Computed values

Ni2 Pt1 Zn2 (space group C2/m) | DFT (r2SCAN) | mean Bader charge (Ni) 0.01 e | mean Bader charge (Pt) -0.87 e | mean Bader charge (Zn) 0.42 e
elpasolite Cs2NaLaF6 | DFT (r2SCAN) | mean Bader charge (Cs) 0.91 e | mean Bader charge (Na) 0.91 e | mean Bader charge (La) 2.28 e | mean Bader charge (F) -0.84 e